DFT results

crystal & system & functional & remark & result \\
\hline
bare (0001) face of hexagonal-phase La2O3 & etch step *OH + *OH → *O + H2O(g) (H2O forming from OH and a neighbouring OH; once the site has reacted with 2 HCl), in-plane cell area of 1.20 nm² & HSE06-D3(BJ)//r2SCAN+rVV10 & not checked against measurements; other bonds change too & E_des of the gaseous product 0.73 eV \\
uncovered MgO (100) crystal face & etch step *Mg + *OH + HCl(g) → *Mg-Cl + H2O(g) (HCl turning OH into H2O; once the site has reacted with 1 HCl), in-plane cell area of 1.41 nm² & rev-vdW-DF2//r2SCAN+rVV10 & not checked against measurements; includes a rearrangement after desorption; the product is barely a minimum & E_des of the gaseous product 0.25 eV \\
(110) surface of tantalum carrying 3.3 F per nm² on the terrace & etch step *TaF3 + *F → TaF4(g) (the Ta is an adatom, and takes F from the terrace), cell area 1.23 nm² & RPBE//r2SCAN+rVV10 & not checked against measurements; the open-shell product is less sure & E_des(product) 2.25 eV; desorption energy of the gas-phase product from its most stable adsorbed configuration found 2.30 eV \\
bare α-Al2O3(1-102) slab & etch step *OH + *OH → *O + H2O(g) (H2O forming from OH and a neighbouring OH; once the site has reacted with 2 HF), in-plane cell area of 1.22 nm² & rev-vdW-DF2//r2SCAN+rVV10 & not checked against measurements; a better way to the gas may need less; the product is barely a minimum & E_des of the gaseous product 2.24 eV \\
RuAl(110) with 9.0 F per nm² on its terrace & etch step *RuF4 + *F → RuF5(g) (the Ru is an adatom, and takes F from the terrace), cell area 1.00 nm² & RPBE//r2SCAN+rVV10 & not checked against measurements; its electronic state is in doubt; other bonds change too; r2SCAN+rVV10's magnetism here may be an artefact; the open-shell product is less sure & desorption energy of the gas-phase product from its most stable adsorbed configuration found 1.80 eV \\
Ge(110) surface with each topmost Ge atom bonded to one H atom & etch step (*Ge)(*GeH)2Ge• + Cl2(g) → (*Ge)(*GeH)2GeCl + Cl(g) (the dangling bond taking Cl from Cl2), in-plane cell area of 1.36 nm² & HSE06-D3(BJ)//r2SCAN+rVV10 with a ωB97M-V cluster correction & not checked against measurements; other bonds change too & E_des of the gaseous product 1.47 eV \\
GaN(0001) surface with 3/4 ML OH and 1/4 ML H2O atop the surface Ga atoms & etch step *Ga + *OH + HBr(g) → *Ga-Br + H2O(g) (HBr turning OH into H2O), cell area 1.05 nm² & r2SCAN+rVV10 & not checked against measurements; a better way to the gas may need less; other bonds change too; the polar slab has an unscreened field; the surface is metastable, as it has a lower form & E_des(product) 0.27 eV \\
θ-TaN(0001) terminated by a full layer of NH at the sites of the next N layer & reaction N-H* + Ta(NtBu)(NEtMe)3 → N-Ta(NtBu)(NEtMe)2* + HNEtMe (first ligand exchange), surface supercell of 0.89 nm² & RPBE//r2SCAN+rVV10 & not checked against measurements; includes a rearrangement after desorption; its electronic state is in doubt & energy required to desorb the gaseous product -1.44 eV \\
β-Si3N4(10-10) with 4.5 NH2 and 4.5 NH per nm² & etch step (*N)2Si(OH)2 + H2O(g) + H2O(g) → (*N)Si(OH)3 + *NH + H2O(g) (H2O breaking the Si-N back bond, with a second H2O as the proton's relay; once the site has reacted with 1 H2O), 1.32 nm² cell & rev-vdW-DF2//r2SCAN+rVV10 & not checked against measurements; a better way to the gas may need less & E_des of the gaseous product 0.47 eV \\
α-cristobalite SiO2(101) with 4.9 Si-H per nm² & etch step (*O)3SiH + HF(g) + H2O(g) → (*O)2SiHF + *OH + H2O(g) (HF breaking the Si-O back bond, with H2O as the proton's relay), in-plane cell area of 1.63 nm² & r2SCAN+rVV10 & not checked against measurements; a better way to the gas may need less & E_des of the gaseous product 0.55 eV \\
H-covered InN(000-1) & reaction In(CH3)3(g) + H* → In(CH3)2* + CH4(g) (exchange with a surface group; the molecule's C atom bonds to the surface group's H atom, and the rest of the molecule stays on the surface) at a surface N atom, H on three top atoms in four, 1.30 nm² cell & r2SCAN+rVV10 & not checked against measurements; includes a rearrangement after desorption & energy required to desorb the gaseous product -0.27 eV \\
bare (001) surface of monoclinic WO3 & etch step *OH + *OH → *O + H2O(g) (H2O forming from OH and a neighbouring OH; once the site has reacted with 2 HBr), cell area 1.08 nm² & HSE06-D3(BJ)//r2SCAN+rVV10 & not checked against measurements & E_des(product) 0.63 eV \\
amorphous InGaZnO4 surface with an OH density of 6.9 nm⁻² & etch step *Zn + *OH + HF(g) → *Zn-F + H2O(g) (HF turning OH into H2O, with its F going to Zn), cell area 1.16 nm² & RPBE//r2SCAN+rVV10 & not checked against measurements; a better way to the gas may need less; one patch of a glass that a learned potential made; the surface is metastable, as it has a lower form & E_des(product) 0.94 eV \\
(100)-(2×1) Si0.5Ge0.5 with one Cl on each dimer atom & etch step (*Si)GeCl3 + Cl(g) → *Si• + GeCl4(g) (Cl• breaking the last Ge-Si back bond, from the Ge side; once the site has reacted with 2 Cl2), one Ge at the site coordinated before the step to Cl at 2.17, 2.17 and 2.17 Å and Si at 2.52 Å, 1.22 nm² simulation cell & rev-vdW-DF2//r2SCAN+rVV10 & not checked against measurements; includes the strain of a crowded layer; its electronic state is in doubt; one random arrangement of the alloy & E_des(product) 0.31 eV \\
LiF(100) & ligand transfer F* + Htfac → tfac* + HF (tfac = trifluoroacetylacetonate), which hands tfac to a top Li atom (originally bonded to 5 F), 1.18 nm² cell & rev-vdW-DF2//r2SCAN+rVV10 & not checked against measurements; includes a rearrangement after desorption; the ligand ends on another atom & E_des(product) -0.26 eV \\
uncovered GaP (110) crystal face & etch step *PH2 + *PH → *P + PH3(g) (PH3 forming from PH2 and a neighbouring PH; once the site has reacted with 3 HF), in-plane cell area of 1.25 nm² & rev-vdW-DF2//r2SCAN+rVV10 & not checked against measurements; a better way to the gas may need less; the product's form varies between like surfaces & E_des of the gaseous product 1.23 eV \\